[RPBE//r2SCAN+rVV10] Cl-terminated Si(001)-(2×1), reaction SiH4(g) + Cl* → SiH3* + HCl(g) (exchange with a surface group; the two bonds swap partners) at a surface Si atom, 2.36 nm² supercell (remark: not checked against measurements; includes a rearrangement after desorption; other bonds change too): maximum uphill energy along the full pathway through desorption, from any state to any later one = 2.63 eV
[rev-vdW-DF2//r2SCAN+rVV10] NiAl(110) with 4.3 fluorine atoms per square nanometre on the terrace, etch step *NiF + *F → NiF2(g) (the Ni is an adatom, and takes F from the terrace), 0.92 nm² supercell (remark: not checked against measurements; a higher saddle may lie on the way; the open-shell product is less sure): effective activation energy Ea,eff (largest uphill climb from any state to a later one, desorption included) = 3.63 eV